First-principles data

ordered AgTa$_{0.5}$Nb$_{0.5}$O$_3$ in R3, no. 146 by at 0 K, r²SCAN -> largest linear electro-optic coefficient at constant strain 49.52 pm/V, n³r^S in the optimum orientation 717.7 pm/V, max. n³r^S/ε (ε parallel to the field) 10.49 pm/V
CaVO$_2$F$_3$ in Cc, no. 9 by at 0 K, r²SCAN -> largest linear electro-optic coefficient at constant strain 10.92 pm/V, highest clamped EO figure of merit n³r 60.8 pm/V, maximum clamped electro-optic figure of merit n³r/ε (ε along the field) 8.31 pm/V
FrBaRhH6 in F-43m by at 0 K, r²SCAN -> largest linear electro-optic coefficient at constant strain 9.98 pm/V, n³r^S in the optimum orientation 64.8 pm/V, max. n³r^S/ε (ε parallel to the field) 5.83 pm/V
Y$_2$Ti$_3$O$_9$ in Cc, no. 9 by at 0 K, r²SCAN -> largest linear electro-optic coefficient at constant strain 23.08 pm/V, n³r^S in the optimum orientation 262.3 pm/V, max. n³r^S/ε (ε parallel to the field) 6.50 pm/V
Rb$_3$NaV$_2$O$_7$ in C2/m, no. 12 by at 0 K, the Pockels tensor -> largest linear electro-optic coefficient at constant strain 0.00 pm/V, max. n³r^S/ε (ε parallel to the field) 0.00 pm/V, n³r^S in the optimum orientation 0.0 pm/V
BaTaO$_3$F in Cmc2$_1$, no. 36 by at 0 K, r²SCAN -> largest linear electro-optic coefficient at constant strain 20.03 pm/V, n³r^S in the optimum orientation 146.7 pm/V, max. n³r^S/ε (ε parallel to the field) 5.92 pm/V
Cs$_2$NbO$_3$F in Cm, no. 8 by at 0 K, r²SCAN+rVV10 -> largest linear electro-optic coefficient at constant strain 31.87 pm/V, highest clamped EO figure of merit n³r 232.5 pm/V, maximum clamped electro-optic figure of merit n³r/ε (ε along the field) 12.69 pm/V
KGeF$_3$ in R3c, no. 161 by at 0 K, PBEsol -> largest linear electro-optic coefficient at constant strain 3.38 pm/V, highest clamped EO figure of merit n³r 12.3 pm/V, max. n³r^S/ε (ε parallel to the field) 2.20 pm/V